First-principles data

PBE linear response, mean field gives cubic AlAuMnLi (F-43m, No. 216) (transition: Curie) a mean-field Curie temperature from linear-response theory of 1045 K.
r²SCAN gives rhombohedral RuCrSr2O6 (R-3, No. 148) a D_calc of 6.02 g cm⁻³, a decomposition energy (negative if stable) of -48 meV/atom and an atomization energy per atom of 5.47 eV per atom.
HSE06 gives Cu7B6S6 (R-3) a formation energy per atom of -0.28 eV per atom.
r2SCAN+rVV10 gives orthorhombic SrOHF (Pnma, No. 62) a total magnetic moment per atom of 0.00 μB/atom.
r2SCAN+rVV10 gives AgRhF6 (P-1) a total magnetic moment per atom of 0.25 μB/atom.
PBE predicts that rhombohedral V3P3N8 (R-3m, No. 166) (nonmagnetic calculation) has a rigidity modulus of 213 GPa and a Young's modulus of 510 GPa.
r²SCAN predicts that BaPaO3 (Pm-3m) has a D_calc of 7.64 g cm⁻³, a decomposition energy (negative if stable) of 57 meV/atom and an atomization energy per atom of 6.84 eV per atom.
r2SCAN+U gives orthorhombic VTiLiO4 (Cmc21, No. 36) an atomic volume of 10.1 Å^3/atom.